Computed values

Within r²SCAN, CaNb3O6 (space group Immm) is found to have a bulk elastic modulus of 184 GPa.
Within r²SCAN, the rhombohedral In6ReO12(21-31) surface (space group #148) is found to have an E_surf of 0.9 J/m².